Simulation summary

With r²SCAN, we obtain for Cu2FeGeS4 (space group Pmn21) a net spin moment of 0.00 μB per atom.

With r²SCAN, we obtain for MoTc2Ti (space group Fm-3m) a net spin moment of 0.00 μB per atom.

Calculations on GeP4SiZn2 (space group I-4) with r²SCAN yield a net spin moment of 0.00 μB per atom.

Calculations on R-Nb2O5 (space group C2/m) with r2SCANh yield a net spin moment of 0.00 μB per atom.